{"compound": "tetragonal FeRhSr₂Ge₂", "space_group": "P4̄m2", "method": "SevenNet-0 (machine-learned potential)", "shear modulus (Hill average) [GPa]": 19.43, "Young's modulus (Hill average) [GPa]": 50.07, "elastic constant C11 [GPa]": 87.65, "elastic constant C12 [GPa]": 37.59, "elastic constant C13 [GPa]": 26.92, "elastic constant C33 [GPa]": 37.39}
{"compound": "tetragonal Sc₂YSiC", "space_group": "P4/mmm", "method": "MACE-MPA-0 (machine-learned potential)", "shear modulus (Hill average) [GPa]": 73.10, "Young's modulus (Hill average) [GPa]": 175.2, "elastic constant C11 [GPa]": 212.1, "elastic constant C12 [GPa]": 49.49, "elastic constant C13 [GPa]": 39.84, "elastic constant C33 [GPa]": 191.6}